First-principles data

OsSi (Pm-3m), free-standing 0.94 nm diameter [100] nanowire, 16 atoms per repeat, as Os8Si8 / PBEsol on rescaled r²SCAN geometries (remark: functionals differ widely on its moments; its moments gain little, and may vanish with more k-points) / largest atomic moment, m_max: 0.00 Bohr magnetons
TiSi (Pnma), free-standing 1.36 nm diameter [010] nanowire, 36 atoms per repeat, as Ti18Si18 / PBEsol on rescaled r²SCAN geometries (remark: functionals differ widely on its moments) / largest atomic moment, m_max: 0.48 Bohr magnetons / lowest site magnetic moment (largest moment taken as positive): -0.02 Bohr magnetons / Σμ_i over all atoms in the 36-atom cell: 1.15 Bohr magnetons